DFT results

Within GW (G0W0 from r²SCAN), Dy2O6S [C2/c] (remark: 4f levels left out) is found to have a calculated bandgap energy of 8.19 eV.

2H-MnBaO3 [P63/mmc] was studied in GW (G0W0 from r²SCAN), where its calculated bandgap energy equals 3.94 eV.

Ce2Cs2TeS3 [P3m1] was studied in HSE06, where its calculated bandgap energy equals 2.02 eV.

Within HSE06, PbCrO3 [Pm-3m] is found to have a calculated bandgap energy of 0.00 eV.

Within HSE06, Pd2FeTe2 [Ibam] is found to have a calculated bandgap energy of 0.00 eV.

Within HSE06, InTbBa2S5 [Cmc21] (remark: 4f levels left out) is found to have a calculated bandgap energy of 2.70 eV.

Ca3C3Se [P3m1] was studied in HSE06, where its calculated bandgap energy equals 2.07 eV.

Within HSE06, Pd3ZnNa4O8 [C2/m] is found to have a calculated bandgap energy of 1.61 eV.